Simulation summary

- a-SiMgLaOxNy (Si:Mg:La = 71:24:5, O:N = 47:53): r²SCAN with HSE06's shift (remark: a learned potential made the glass) refractive index at 633 nm 1.837
- amorphous Zn70In13Ga10Sn7 oxide: r2SCAN meta-GGA (remark: a learned potential made the glass) static dielectric constant 13.0
- a-La₀.₅Hf₀.₃₄Zr₀.₁₆O₁.₇₅: r²SCAN with HSE06's shift (remark: a learned potential made the glass) computed Tauc gap 5.24 eV, refractive index at 633 nm 2.080
- a-Si₀.₅₂Ca₀.₂₉P₀.₁₉O₁.₈₀₅: r²SCAN with HSE06's shift (remark: a learned potential made the glass) computed Tauc gap 7.02 eV, refractive index at 633 nm 1.575
- amorphous As27Ge27S26Se20: r²SCAN with HSE06's shift (remark: a learned potential made the glass) refractive index at 1550 nm 2.862
- amorphous Ge32As13Te55: r2SCAN meta-GGA (remark: a learned potential made the glass) static dielectric constant 23.1
- a-In₀.₅Mg₀.₃Zn₀.₂O₁.₂₅: r²SCAN+rVV10 (remark: a learned potential made the glass) density 5.696 g/cm³, Young's modulus 109 GPa, mean coordination of the cations 4.95, mean bond length 2.087 Å, formation energy -2.01 eV/atom
- amorphous SiO2-SrO (42 mol% SrO, balance SiO2): HSE06 hybrid DFT (remark: a learned potential made the glass) computed gap with tail states 5.27 eV
- a-Ge₀.₄₃Se₀.₄S₀.₁₇: r²SCAN with HSE06's shift (remark: a learned potential made the glass) refractive index at 1550 nm 2.928
- a-Zr₀.₄₅Al₀.₄₄Hf₀.₁₁O₁.₇₈: r²SCAN+rVV10 (remark: a learned potential made the glass) density 5.214 g/cm³, Young's modulus 152 GPa, mean coordination of the cations 5.77, mean bond length 2.016 Å, formation energy -3.49 eV/atom
- a-Hf₀.₅₁Y₀.₃₅La₀.₁₄O₁.₇₅₅: r²SCAN with HSE06's shift (remark: a learned potential made the glass) computed Tauc gap 5.49 eV, refractive index at 633 nm 2.029
- a-Ge₀.₂₇Sb₀.₃₄Se₀.₃₉: r²SCAN+rVV10 (remark: a learned potential made the glass) density 5.241 g/cm³, Young's modulus 28.8 GPa, mean coordination 2.94, mean bond length 2.609 Å, formation energy -0.0580 eV/atom
- a-Ge₀.₁₆Te₀.₅S₀.₃₄: r²SCAN with HSE06's shift (remark: a learned potential made the glass; this method failed a lab check: Tauc gap, between like materials) computed Tauc gap 0.837 eV
- a-Ge₀.₃₂Te₀.₂₉Se₀.₃₉: r²SCAN+rVV10 (remark: a learned potential made the glass) density 4.715 g/cm³, Young's modulus 18.3 GPa, mean coordination 2.63, mean bond length 2.495 Å, formation energy -0.0906 eV/atom
- amorphous Si20Te80: r²SCAN+rVV10 (remark: a learned potential made the glass) density 4.913 g/cm³, Young's modulus 17.7 GPa, mean coordination 2.50, mean bond length 2.640 Å, formation energy 0.0547 eV/atom
- amorphous Al60Hf28Si12 oxynitride with 30% N: r²SCAN+rVV10 (remark: a learned potential made the glass) density 5.283 g/cm³, Young's modulus 163 GPa, mean coordination of the cations 4.70, mean bond length 1.913 Å, formation energy -2.70 eV/atom